| compound | case | functional | remark | result |
|---|---|---|---|---|
| α-cristobalite SiO2(101) with 4.9 single silanols per nm² | reaction O-SiH2(NHtBu)* + NH3 → O-SiH2(NH2)* + tBuNH2 (co-reactant's ligand exchange; following O-H* + SiH2(NHtBu)2 → O-SiH2(NHtBu)* + tBuNH2; the grafted Si is bonded to one O of the surface), 1.63 nm² cell | ωB97M-V//r2SCAN+rVV10 with a CCSD(T) cluster correction | not checked against measurements | adsorption energy before reaction (negative if bound) -0.61 eV; reaction energy (from the separated reactants to the separated products) 0.44 eV |
| Si(100)-(2×1):H, one H per surface dimer atom | reaction Si-H* + SiPh(OMe)3 → Si-SiPh(OMe)2* + MeOH (ligand exchange on a hydrogen-ended surface), slab model with a 1.18 nm² lateral cell | HSE06-D3(BJ)//r2SCAN+rVV10 | not checked against measurements | adsorption energy before reaction (negative if bound) -0.69 eV; reaction energy (from the separated reactants to the separated products) 0.25 eV; reaction energy (from the separated reactants to the adsorbed products, before desorption) -0.06 eV; desorption energy of the gaseous product 0.32 eV |